a 4-atom In cluster on bare tetragonal W2N(001), of the β-Mo2N type, unreacted with the surface by r2SCAN+rVV10 (remark: this method missed its lab check; the program warned about an electronic state; the slab's magnetism may be an artefact; the surface is metastable, as it has a lower form) → energy of the heaped or upright form less the flat-lying form 0.90 eV
cobalt cluster (n = 5) on a monolayer MoSe₂ support, not reacted with the substrate by rev-vdW-DF2 (remark: the same calculation in r2SCAN+rVV10 missed its lab check; rests on an intact structure that is metastable against reacting with the surface; the flat form isn't level) → energy of the heaped or upright form less the flat-lying form -1.06 eV
a 6-atom Pd cluster on bare TiN(100), unreacted with the surface by GGA-PBEsol (remark: the same calculation in r2SCAN+rVV10 missed its lab check; a larger cell may hold a lower, longer shape) → energy of the heaped or upright form less the flat-lying form -0.27 eV
clean MgO(100) surface with an adsorbed Ir_3 cluster, not reacted with the substrate by r2SCAN+rVV10 (remark: this method missed its lab check) → energy of the heaped or upright form less the flat-lying form -0.68 eV
3-atom Al nucleus on H-terminated Si(111) (1 H per top Si), not reacted with the substrate by GGA-PBEsol (remark: the same calculation in r2SCAN+rVV10 missed its lab check; rests on an intact structure that is metastable against reacting with the surface; the flat form may be barely stable, or a saddle; the flat form isn't level) → energy of the heaped or upright form less the flat-lying form 0.31 eV
5-atom Ir cluster on a free-standing MoS₂ monolayer with 1/16 of the top-layer S atoms removed, not reacted with the substrate by r2SCAN+rVV10 (remark: this method missed its lab check; rests on an intact structure that is metastable against reacting with the surface) → energy of the heaped or upright form less the flat-lying form -1.87 eV
Ru_2/h-BN monolayer, not reacted with the substrate by r2SCAN+rVV10 (remark: this method missed its lab check) → energy of the heaped or upright form less the flat-lying form 0.16 eV
3-atom manganese nucleus on the clean monoclinic HfO₂(1̄11) surface, not reacted with the substrate by GGA-PBEsol (remark: the same calculation in r2SCAN+rVV10 missed its lab check) → energy of the heaped or upright form less the flat-lying form 0.53 eV
W_6 adsorbed on pristine β-Si₃N₄(0001), not reacted with the substrate by GGA-PBEsol (remark: the same calculation in r2SCAN+rVV10 missed its lab check; rests on an intact structure that is metastable against reacting with the surface; the surface is metastable, as it has a lower form; the flat form isn't level) → energy of the heaped or upright form less the flat-lying form -0.55 eV
a 6-atom Al cluster on monolayer WSe2, unreacted with the surface by r2SCAN+rVV10 (remark: this method missed its lab check; the flat form isn't level) → energy of the heaped or upright form less the flat-lying form -0.97 eV
Sb_6 cluster on graphene, not reacted with the substrate by rev-vdW-DF2 (remark: the same calculation in r2SCAN+rVV10 missed its lab check; the flat form isn't level) → energy of the heaped or upright form less the flat-lying form -1.70 eV
antimony cluster (n = 5) on a monolayer WS₂ support, not reacted with the substrate by r2SCAN+rVV10 (remark: this method missed its lab check) → energy of the heaped or upright form less the flat-lying form -0.96 eV
a 3-atom Ag cluster on Ru(0001), with a quarter layer of O in hcp hollows (2×2), unreacted with the surface by GGA-PBEsol (remark: the same calculation in r2SCAN+rVV10 missed its lab check) → energy of the heaped or upright form less the flat-lying form 0.88 eV
adsorbed Rh cluster of size n = 4 on Cu(111), not reacted with the substrate by GGA-PBEsol (remark: the same calculation in r2SCAN+rVV10 missed its lab check) → energy of the heaped or upright form less the flat-lying form 1.41 eV
4-atom copper cluster supported on clean CoSi₂(111) with Si-Co-Si trilayer termination, not reacted with the substrate by r2SCAN+rVV10 (remark: this method missed its lab check; the flat form isn't level) → energy of the heaped or upright form less the flat-lying form 2.36 eV
cluster of 6 Al atoms on adsorbate-free Ge(100) in the p(2×2) buckled-dimer reconstruction, not reacted with the substrate by rev-vdW-DF2 (remark: the same calculation in r2SCAN+rVV10 missed its lab check; may include a change of the surface itself; an atom lies within the surface; a larger cell may hold a lower, longer shape; the flat form isn't level) → energy of the heaped or upright form less the flat-lying form 0.34 eV
adsorbed Ag cluster of size n = 5 on Ti(0001), not reacted with the substrate by GGA-PBEsol (remark: the same calculation in r2SCAN+rVV10 missed its lab check; the program warned about an electronic state; the slab's magnetism may be an artefact) → energy of the heaped or upright form less the flat-lying form 1.17 eV
2 Ta atoms clustered on an α-cristobalite SiO₂(101) surface having 4.9 single surface hydroxyls (one OH per Si) per nm², not reacted with the substrate by r2SCAN+rVV10 (remark: this method missed its lab check; may include a change of the surface itself; rests on an intact structure that is metastable against reacting with the surface) → energy of the heaped or upright form less the flat-lying form 0.59 eV
Pt_5 cluster on bare TaN(100) with a distorted cubic structure of the substrate, not reacted with the substrate by GGA-PBEsol (remark: the same calculation in r2SCAN+rVV10 missed its lab check; a soft, vacancy-free slab, unlike the real crystal) → energy of the heaped or upright form less the flat-lying form 1.08 eV
Sn_6 adsorbed on pristine β-Mo₂N(001), not reacted with the substrate by r2SCAN+rVV10 (remark: this method missed its lab check; the slab's magnetism may be an artefact) → energy of the heaped or upright form less the flat-lying form 0.04 eV
a 4-atom Mn cluster on bare AlN(10-10), unreacted with the surface by r2SCAN+rVV10 (remark: this method missed its lab check; its magnetic state differs between methods; the flat form isn't level) → energy of the heaped or upright form less the flat-lying form 0.82 eV
clean ZrN(100) surface with an adsorbed Ir_4 cluster, not reacted with the substrate by RPBE (remark: the same calculation in r2SCAN+rVV10 missed its lab check; the program warned about an electronic state) → energy of the heaped or upright form less the flat-lying form -1.17 eV
a 3-atom Cu cluster on bare TaC(100), unreacted with the surface by r2SCAN+rVV10 (remark: this method missed its lab check) → energy of the heaped or upright form less the flat-lying form 0.63 eV
adsorbed Ir cluster of size n = 2 on Co(0001), not reacted with the substrate by RPBE (remark: the same calculation in r2SCAN+rVV10 missed its lab check) → energy of the heaped or upright form less the flat-lying form 2.35 eV